DFT results

crystal, symmetry, case, method, result
rhombohedral Be4CdS3Se2, "R3m, No. 160", "(11-20) surface plane, thickness t = 7.2 Å", DFT-HSE06, electron affinity χ 2.97 eV
diamond cubic Si, "Fd-3m, No. 227", "substitutional Ga, on 1 of 54 sublattice sites", PET-OMat-S (machine-learned potential), substitution energy 0.44 eV